compound; symmetry; method; remark; energy of mixing from Y2Ni4GaGe3 and Y2Ni4AlGe3 in the P-4m2 structure [meV/atom]
Y4Ni8AlGaGe6; I-42m; N12; doubtful: it includes the strain energy of another functional's geometry; -0.429